Calculated properties

Crystal & Symmetry & Functional & Birefringence at 589 nm (if below the direct band gap) & Refractive index at 589 nm (for photon energies below the direct gap) \\
\hline
cassiterite (SnO$_{2}$) & - & r2SCAN with independent particles and HSE06's gap, at 589 nm & 0.073 & 1.98 \\
zircon-type HfSiO$_{4}$ & - & r2SCAN with independent particles and HSE06's gap, at 589 nm & 0.057 & 1.88 \\
HP-Bi$_{2}$O$_{3}$ & P31c & r2SCAN with independent particles and HSE06's gap, at 589 nm & 0.045 & 2.56 \\
tetragonal AgPN$_{2}$ & I-42d & r2SCAN with independent particles and HSE06's gap, at 589 nm & 0.041 & 2.30 \\
K2AgIrCl6 & P-3m1 & r2SCAN+rVV10 with independent particles and HSE06's gap, at 589 nm & 0.045 & 1.84 \\
rhombohedral Ga$_{3}$O$_{3}$N & R-3m & r2SCAN+rVV10 with independent particles and HSE06's gap, at 589 nm & 0.036 & 2.05 \\
orthorhombic Cs$_{2}$LiNbS$_{4}$ & Fddd & r2SCAN+rVV10 with independent particles and HSE06's gap, at 589 nm & 0.078 & 2.14 \\
cubic CaMo$_{2}$O$_{4}$ & Fd-3m & r2SCAN+U with independent particles and r2SCAN+U's gap, at 589 nm & 0.002 & 2.17 \\